Simulation summary

Compound	Symmetry	Case	Method	Remark	Result
PdAgCuIn	P3m1	(11-20) surface, 7.6 Å film	PBE	doubtful	density of states within about 0.2 eV of the Fermi energy 0.419 states/eV per atom
delta-WN	-	-	LDA	-	density of states within about 0.2 eV of the Fermi energy 0.518 states/eV per atom; ⟨v_F⟩ 6.992 10⁵ m/s